We ran r2SCAN+rVV10 on C6H8Li2O4 [P-1] and found that its H–C nearest-neighbor distance is 1.09 Å, its C–O nearest-neighbor distance is 1.26 Å, its closest C–C contact distance is 1.52 Å and its Li–O nearest-neighbor distance is 1.90 Å.
We ran r2SCAN shifted to the HSE06 gap on CsNaLiH3 (cesium sodium lithium hydride) [Cmcm] and found that its static refractive index n(0) is 1.76, its high-frequency dielectric constant is 3.10, its refractive index n (λ = 589 nm) is 1.81, its Δn(λ → ∞) is 0.008, its birefringence at 589 nm is 0.008 and its ν_d is 19.